Computed values

Q: What does rev-vdW-DF2 give for the band of the O-H stretch of weakly hydrogen-bonded OH bonded to Si (one mode per cell) at the reacting site after the step O-H* + Hf(MeCp)2Me(OMe) → O-Hf(MeCp)2Me* + MeOH on α-cristobalite SiO2(101) with 4.9 single silanols per nm² (1.6 nm² cell) (remark: not checked against measurements; the product may have lower forms)?
A: The IR intensity per cell with the field normal to the surface is 13 km/mol.